DFT-HSE06 predicts that SnHgAg2Se4 (Pmn2_1) (carriers: electrons) has a me* (HSE06, lightest direction) of 0.07 m_0, a me* (HSE06, heaviest direction) of 0.08 m_0, an assured DOS mass md* for electrons from HSE06 of 0.07 m_0, an n-type Fermi surface complexity factor Nv*K* from HSE06 of 0.8, an assured Fermi surface complexity factor for electrons from HSE06 of 0.8 and a HSE06 minimum direct CB1–CB2 splitting near the CBM of 1.16 eV.
DFT-r2SCAN predicts that Bi2Ca4O (I4/mmm) has an optical dielectric constant calculated with r2SCAN of 8.69.
DFT-r2SCAN predicts that the (001) surface plane of RuBaB (P4/nmm) (remark: on (001), with the saddle 0.25 eV below the gas) has a kinetic barrier to dissociative adsorption of H2O gas with the r2SCAN meta-GGA of 0.00 eV.
DFT-r2SCAN predicts that NbHfB2 (Amm2) has a density ρ of 10.03 g cm⁻³, an E_hull (compound itself excluded from the hull) of 8 meV atom⁻¹, an atomization energy per atom of 7.12 eV/atom and a N(EF) of 0.33 per eV per atom.
DFT-r2SCAN gives ZnRhZr (Cmcm) a ΔHf of -0.74 eV/atom.
DFT-r2SCAN predicts that the (210) surface plane of VSrKO4 (P2_12_12_1) has a surface formation energy of 0.61 J/m^2.
r2SCAN+rVV10 gives Bi6WO12 (R-3) a total magnetic moment per atom of 0.00 μ_B/atom.
G0W0 from r2SCAN (with r2SCAN's spin-orbit coupling added) predicts that CdZn3Se4 (P-43m) has a minimum vertical band gap from one-shot GW with spin-orbit coupling of 2.25 eV and a calculated Eg,dir − Eg (G0W0+SOC) of 0.00 eV.
a hydrogen-like model (on r2SCAN+rVV10's band mass) gives Mg_i in ordered Bi2Te1.5Se1.5 (R3m) (remark: a hydrogen-like estimate) a donor ionization energy of 0.00 eV and a deepest defect level measured from the nearest band edge of 0.00 eV.
r2SCANh predicts that Ho5PbTe5 (C2/m) has a density ρ of 8.03 g cm⁻³ and an E_hull (compound itself excluded from the hull) of -11 meV atom⁻¹.
DFT-r2SCAN predicts that γ-TiAl (P4/mmm) (remark: the magnetic order is undecided) has a maximum on-site magnetic moment of 0.36 μB, a magnetization of 0.00 T, a magnitude of the spin polarization at the Fermi level of 0.00 % and a ferromagnetic stabilization energy relative to the lowest competing magnetic order of -1 meV per magnetic atom.
DFT-r2SCAN gives NbTa7Y8Sr16O48 (I4/m) a V/N of 14.1 Å3/atom.
DFT-r2SCAN predicts that Nb5S8 (P63/mmc) has a ΔHf of -1.33 eV/atom.
DFT-r2SCAN predicts that FeSc8V7O32 (P1) (remark: the magnetic order is undecided) has a maximum on-site magnetic moment of 2.10 μB, a magnetization of 0.07 T and a ferromagnetic stabilization energy relative to the lowest competing magnetic order of -1 meV per magnetic atom.
DFT-r2SCAN gives the (111) surface plane of Pb2LaNa (P4/mmm) a workfunction of 3.31 eV.
DFT-HSE06 predicts that Al7BiGe8O28 (P1) has a calculated lowest direct bandgap of 5.43 eV, a calculated band gap including spin-orbit coupling of 5.08 eV, a density ρ of 4.59 g cm⁻³ and an E_hull (compound itself excluded from the hull) of 47 meV atom⁻¹.